DFT results

Task: estimate the HSE result for the complex formed by tantalum incorporated on the hafnium sublattice and magnesium incorporated on the hafnium sublattice in baddeleyite-type hafnium oxide (charge 0, spin 1/2, about C1 symmetry, nucleus: O with 1 Mg at 2.16 Å and 2 Hf at 2.17 to 2.23 Å, with the most spin) (remark: this charge is never the stable one).
Answer: ¹⁷O isotropic hyperfine coupling constant -44.9 MHz, axial component of the ¹⁷O hyperfine tensor, (A∥ − A_iso)/2 -128 MHz, ¹⁷O nuclear quadrupole coupling e²Qq/h -15.2 MHz, nuclear quadrupole coupling asymmetry η 0.08, spin density integrated over the atom's Voronoi cell 0.876 electrons and PAW-sphere s spin population of the atom 0.012 electrons